Computed values

- Cs₂PtI₆ (cesium hexaiodoplatinate(IV)) (space group No. 225), (331) face: r²SCAN surface energy 0.1 J/m2
- Zr3O (space group P63/mcm): r²SCAN bulk modulus 133 GPa
- mercury cadmium beryllium selenide HgCdBe₃Se₅ (space group No. 4): r2SCAN+rVV10 binding energy of a hydrogen-like donor 33.0 meV, orbital radius of a hydrogen-like donor 21.1 Å, static permittivity that screens a point charge 10.3
- calcium palladium oxide CaPd₂O₅ (space group No. 55): r²SCAN density 6.03 g/cm³, energy above competing phases 75 meV/atom, cohesive energy 4.23 eV/atom
- lead beryllium titanium oxide PbBe₄TiO₇ (space group No. 186): r²SCAN energy of formation -2.8 eV/atom
- cesium copper zirconium telluride CsCuZrTe₃ (space group No. 63): r²SCAN net moment 0.0 μB/atom
- Pr₃AsO₆ (space group No. 36), (131) face: r²SCAN surface energy 0.9 J/m2
- hafnium tantalum tin carbide Hf₆Ta₃Sn₄C₆ (space group No. 166): r²SCAN shear modulus 108 GPa, Young's modulus 267 GPa
- tetragonal SrC2 (space group I4/mmm): HSE calculated least direct gap 3.80 eV
- BaHf6N9 (space group P-1), (221) surface: r²SCAN surface energy 1.2 J/m2
- BiZnF7 (space group Pmma): r2SCAN+rVV10 bulk modulus 21 GPa
- CuGeSi₃As₃ (space group No. 31), point defect V_Cu⁰: r²SCAN change of the net moment by a vacancy 0.00 μB
- lithium palladium hydride Li₂Pd₅H₃ (space group No. 139): r²SCAN energy of formation -0.2 eV/atom
- nickel iridium germanide NiIrGe₂ (space group No. 4), (100) face, spin-paired calculation: r2SCAN+rVV10 surface energy 0.8 J/m2
- praseodymium cobalt silicide Pr₂CoSi (space group No. 160): r2SCAN+rVV10 density 5.80 g/cm³, energy above competing phases 102 meV/atom, states at Fermi level 0.80 per eV per atom
- iron nickel silicide FeNiSi₂ (space group No. 4), (100) face: r²SCAN work function 4.7 eV
- niobium indium antimonide NbIn₇Sb₈ (space group No. 216): r2SCAN+rVV10 density 5.64 g/cm³, energy above competing phases 144 meV/atom, cohesive energy 3.06 eV/atom
- Na₂Tl₅Ag₃Mg₂Hg₂S₁₄ (space group No. 21): r²SCAN calculated band gap 0.5 eV
- silver copper tantalum sulfide AgCu₂TaS₄ (space group No. 111): r²SCAN shear modulus 20 GPa, Young's modulus 50 GPa
- WAlSi (space group P4/nmm): r²SCAN volume 14 Å³/atom
- iron cobalt boride Fe₂CoB₃ (space group No. 2), (001) face: r²SCAN surface energy 2.0 J/m2
- tantalum nickel sulfide Ta₂NiS₆ (space group No. 36): r2SCAN+rVV10 bulk modulus 45 GPa
- As₂S₅ (diarsenic pentasulfide) (space group No. 43): r2SCAN+rVV10 hole mass in the lightest direction 0.91 mₑ, hole mass in the heaviest direction 6.35 mₑ, distance from the holes' edge to the other spin's 0.00 eV, holes' distance to the next band at their edge 0.16 eV
- Ti-Ni-Pd-Al compound Ti₂Ni₄Pd₅Al (space group No. 123), (112) face, spin-paired calculation: r²SCAN surface energy 2.1 J/m2